Fe<sub>4</sub>Sb<sub>5</sub>O<sub>13</sub> (P-1) by PBEsol (remark: not the ground state) -> formation energy -1.20 eV/atom
CoSn<sub>8</sub> (P-62m) by PET-OMat-S (machine-learned potential) -> formation energy 0.00 eV/atom
Ba2AlTaO6 (Fm-3m) by r2SCAN -> formation energy -3.34 eV/atom
CaIr<sub>2</sub>Sn<sub>7</sub> (I4/mmm) by optB88-vdW (remark: doubtful: it includes the strain energy of another functional's geometry) -> formation energy -0.28 eV/atom